DFT results

compound, space group, case, method, remark, ²⁷Al Fermi contact coupling A_iso [MHz], b(²⁷Al) = (A∥ − A_iso)/2 [MHz]
alpha-aluminium oxide, "R-3c, rhombohedral", "O_i-Ga_Al pair, charge +1, spin 1/2, about C1 symmetry, nucleus: Al with 6 O at 1.76 to 1.96 Å, 1.77 Å from the atom with the most spin", PBEsol on HSE06 geometries, the isotropic part lacks core polarization, -11.6, 1.52
2H-aluminium nitride, -, "Si_Al-Hf_Al pair, charge +1, spin 1/2, about C1 symmetry, nucleus: Al with 4 N at 1.87 to 1.90 Å, 3.03 Å from the atom with the most spin", hybrid DFT (HSE06), sensitive to the k-mesh; the isotropic part lacks core polarization, 38.1, -0.34